transition-state theory on r2SCAN+rVV10 run on bare W(110), reaction HfCp(NMe2)3 → C11H22HfN3* + H* (by C-H scission; HfCp(NMe2)3 = (cyclopentadienyl)tris(dimethylamido)hafnium) at a full inhibitor layer of acetic acid (bound by AcOH → C2H3O2* + ½ H2; 7.4 per nm²), less one molecule per cell,, 1.48 nm² cell, gas at 10 Pa (remark: not checked against measurements; a product has no bond to the surface, and might desorb; with estimated vibrations) finished: log10 of the reverse rate constant in s⁻¹ at 250 °C = -1.1
transition-state theory on HSE06-D3(BJ)//r2SCAN+rVV10 run on a-HfO2 with an OH site density of 6.7 sites/nm², reaction O-H* + Hf(NMe2)4 → O-Hf(NMe2)3* + HNMe2 (Hf(NMe2)4 = tetrakis(dimethylamido)hafnium) at a full inhibitor layer of (dimethylamino)trimethylsilane (bound by SiMe3(NMe2) + H* → SiC3H9* + C2H7N; 2.5 per nm²), 1.19 nm² surface unit cell, gas-phase pressure of 10 Pa (remark: not checked against measurements; a surface atom is drawn up, over an unknown barrier; one patch of a glass that a learned potential made; the top may be a constrained point on the way into the layer; with estimated vibrations) finished: log10 of the reverse rate constant in s⁻¹ at 250 °C = 5.9
transition-state theory on ωB97M-V//r2SCAN+rVV10 run on amorphous Si3N4 with 4.3 NH2 and 4.3 NH per nm², reaction APTES → SiC9H23NO3* (in which the surface's N-Si bond parts; APTES = (3-aminopropyl)triethoxysilane), 1.16 nm² cell, gas at 10 Pa (remark: r2SCAN+rVV10 missed its lab check on sticking probabilities; its edge-sharing tetrahedra may be unusually reactive; one patch of a glass that a learned potential made; other bonds change too; the slab has a lower form; with estimated vibrations) finished: log10 of the reverse rate constant in s⁻¹ at 250 °C = -3.3
transition-state theory on rev-vdW-DF2//r2SCAN+rVV10 run on bare TiN(100), reaction RuO4 → RuO3* + O* at a full inhibitor layer of N,N-dimethylaniline (bound by PhNMe2 → C8H10N* + ½ H2; 2.2 per nm²), 1.78 nm² cell, gas at 10 Pa (remark: not checked against measurements; an unconfirmed saddle; its electronic state is in doubt; with estimated vibrations) finished: log10 of the reverse rate constant in s⁻¹ at 250 °C = 9.0, log10 of the reactive sticking probability at 250 °C = 0.0
transition-state theory on r2SCAN+rVV10 run on clean (110) facet of Mo, reaction MoCp2H2 → MoH(C5H5)2* + H* (MoCp2H2 = bis(cyclopentadienyl)dihydridomolybdenum) at a full inhibitor layer of (dimethylamino)trimethylsilane (bound by SiMe3(NMe2) → SiC5H14N* + ½ H2; 2.0 per nm²), less one molecule per cell,, 1.54 nm² surface unit cell, gas-phase pressure of 10 Pa (remark: not checked against measurements; from a constrained structure, not a true saddle; the true top may be higher; with estimated vibrations) finished: log10 of the reverse rate constant in s⁻¹ at 250 °C = 8.3, log10 of the reactive sticking probability at 250 °C = 0.0
transition-state theory on rev-vdW-DF2//r2SCAN+rVV10 run on methylated amorphous SiO2 with 2.8 × 10¹⁴ Si-CH3/cm² and 1.4 × 10¹⁴ OH/cm² (SiOCH model), reaction O-H* + Mo(NMe2)4 → O-Mo(NMe2)3* + HNMe2 (Mo(NMe2)4 = tetrakis(dimethylamido)molybdenum), 1.45 nm² surface unit cell, gas-phase pressure of 10 Pa (remark: this method missed its lab check on sticking probabilities; its electronic state is in doubt; one patch of a glass that a learned potential made; the slab may have a lower form) finished: log10 of the reverse rate constant in s⁻¹ at 250 °C = 12.6
transition-state theory on r2SCAN+rVV10 run on clean (0001) facet of Ru, reaction HfCpCl3 → C5H4Cl3Hf* + H* (by C-H scission; HfCpCl3 = trichloro(cyclopentadienyl)hafnium), 1.01 nm² surface unit cell, gas-phase pressure of 10 Pa (remark: this method missed its lab check on sticking probabilities) finished: log10 of the reverse rate constant in s⁻¹ at 250 °C = 6.9, log10 of the reactive sticking probability at 250 °C = 0.0
transition-state theory on optB88-vdW//r2SCAN+rVV10 run on bare Cu(111), reaction CH3S* → CH3* + S* at a full inhibitor layer of methanethiol (bound by MeSH → CH3S* + ½ H2; 6.1 per nm²), 1.48 nm² cell (remark: r2SCAN+rVV10 missed its lab check on layers' densities and losses; other bonds change too; the products may lie far above their lowest places) finished: log10 of the reverse rate constant in s⁻¹ at 250 °C = 6.9
transition-state theory on optB88-vdW//r2SCAN+rVV10 run on bare TiSi2(001) in the C54 phase, reaction hexyne → C6H9* + H* (by C-H scission; hexyne = 3-hexyne), 1.57 nm² surface unit cell, gas-phase pressure of 10 Pa (remark: r2SCAN+rVV10 missed its lab check on sticking probabilities; the slab has a lower form) finished: log10 of the reverse rate constant in s⁻¹ at 250 °C = 9.8, log10 of the reactive sticking probability at 250 °C = 0.0
transition-state theory on ωB97M-V//r2SCAN+rVV10 run on amorphous Al2O3 with 7.2 OH per nm², reaction O-H* + SiMe2(nOct)(NMe2) → O-SiMe2(nOct)* + HNMe2 (SiMe2(nOct)(NMe2) = (dimethylamino)dimethyl(octyl)silane), 2.22 nm² cell, gas at 10 Pa (remark: r2SCAN+rVV10 missed its lab check on sticking probabilities; a lower path may exist; one patch of a glass that a learned potential made; the slab has a lower form) finished: log10 of the reverse rate constant in s⁻¹ at 250 °C = -0.8, log10 of the reactive sticking probability at 250 °C = -5.1
transition-state theory on optB88-vdW//r2SCAN+rVV10 run on hydroxylated monoclinic ZrO2(-111) with 4.5 bridging OH nm⁻², reaction HfCp2Cl2 → Hf(C5H5)2Cl* + Cl* (HfCp2Cl2 = dichlorobis(cyclopentadienyl)hafnium), 1.33 nm² surface unit cell, gas-phase pressure of 10 Pa (remark: r2SCAN+rVV10 missed its lab check on sticking probabilities) finished: log10 of the reverse rate constant in s⁻¹ at 250 °C = 8.4
transition-state theory on ωB97M-V//r2SCAN+rVV10 run on a-TiO2 with an OH site density of 4.1 sites/nm², reaction O-H* + Ru(dmbd)(CO)3 → O-Ru(CO)3(dmbd·H)* (Ru(dmbd)(CO)3 = tricarbonyl(2,3-dimethylbutadiene)ruthenium), 1.46 nm² surface unit cell, gas-phase pressure of 10 Pa (remark: r2SCAN+rVV10 missed its lab check on sticking probabilities; a lower path may exist; one patch of a glass that a learned potential made) finished: log10 of the reverse rate constant in s⁻¹ at 250 °C = 8.3